SiCl4 adsorbed on hydroxylated monoclinic HfO2(001), with 7.6 bridging OH per nm², coverage 0.95 per nm², intact by RPBE-D3//r2SCAN+rVV10 (remark: not checked against measurements) → electronic adsorption energy ΔE_ads, exothermic negative -1.08 eV